{"formula": "dissociation step *Al(CH3)Cl → *AlCl + *CH3 on the (321) facet of Mo", "xc": "r2SCAN+rVV10//rev-vdW-DF2", "remark": "this method puts whole depositions too far uphill", "reaction energy E_rxn, non-interacting separate adsorbates [eV]": -0.85}
{"formula": "hydrogenated amorphous silicon carbide (SiC:H) with 42% H (modelled as Si40C44H60)", "case": "reaction Si-C + HF → Si-F + H-C of one molecule with one Si-C bond, at one 1.89 Å bond picked as typical, with the attacked Si bonded to 4 C, and the leaving C to 2 H and 2 Si at angles of 105°, 107° and 115° to the bond", "xc": "r2SCAN on r2SCAN+rVV10 geometries", "remark": "barely checked against measurements; the glass is a bond-switching model; probably about 0.2 eV too low, to judge by coupled cluster on molecules; the highest of 2 saddles; a higher saddle may lie on the way", "transition state energy E_TS (referenced to the free gas and pristine glass) [eV]": 2.05, "activation energy relative to the molecule's lowest-energy state next to the bond [eV]": 2.22}
{"formula": "the gas-phase dissociative ionization e⁻ + nPrCHO → CH3CH2CH2CO + H⁺ + 2 e⁻", "case": "parent molecule: butanal", "xc": "B2GP-PLYP-D3(BJ)//ωB97X-D3(BJ)", "remark": "this method's mean absolute error is over its lab check's limit", "thermodynamic threshold (T = 0 K) [eV]": 17.23}
{"formula": "low-density amorphous InGaZnO4 (4.75 g/cm³)", "case": "In atom (bonded to 5 O; 3.89 Å from the defect) at an O vacancy (charge 0; the missing O was bonded to 2 In and 1 Ga; nearest metals In at 1.7 Å, Ga at 1.7 Å, In at 1.8 Å, Zn at 3.4 Å and In at 3.8 Å)", "xc": "LAK on r2SCAN geometries", "remark": "such values missed their lab check, which had only other elements; a learned potential made the glass", "¹¹⁵In nuclear quadrupole coupling constant (C_Q) [MHz]": -138}